How well do first-principles methods describe C49 TiSi2 (Cmcm)?

Band gap. Experiment gives 0 eV (C49, metallic, no gap). Calculations give 0.00 eV with PBEsol+DMFT, 0.00 eV with HISS, 0.00 eV with LAK, 0.00 eV with revPBE, 0.00 eV with RPBE, 0.00 eV with PBE, 0.00 eV with optB88-vdW, 0.00 eV with PW91, 0.00 eV with vdW-DF, 0.00 eV with HSE06, 0.00 eV with r2SCAN+rVV10, 0.00 eV with PBEsol, 0.00 eV with r2SCAN and 0.00 eV with LDA.

Resistivity at 300 K. Measurements give 60 μΩ cm (C49) and 123 μΩ cm (C49). Calculations give 17.19 μΩ cm with phonons alone in r2SCAN, at 300 K, 15.54 μΩ cm with PBEsol and 17.05 μΩ cm with r2SCAN.

Density. In the lab it is 3.85 g/cm³ (C49, X-ray) and 3.9 g/cm³ (C49). Calculations give 4.215 g/cm³ with LDA, 4.139 g/cm³ with PBEsol, 4.07 g/cm³ with r2SCAN, 4.09 g/cm³ with r2SCAN+rVV10, 4.15 g/cm³ with revTPSS, 4.2 g/cm³ with HSEsol, 4.04 g/cm³ with r2SCAN-L and 4.014 g/cm³ with PBE.